| Crystal | Space group | Case | Theory | Remark | Result |
|---|---|---|---|---|---|
| hexagonal HfMo2N3(10-10) surface | P6322, #182 | t_film = 8.7 Å | r2SCAN meta-GGA | - | near-Fermi-level density of states (DOS, window half-width ≈ 0.2 eV) 0.460 states/eV per atom |
| ZrSnTe10 | Amm2 | - | PET-OMat-S (machine-learned potential) | doubtful: it includes the strain energy of another functional's geometry | mixing enthalpy with respect to Cmcm ZrTe5 and Cmcm SnTe5 12.53 meV per atom |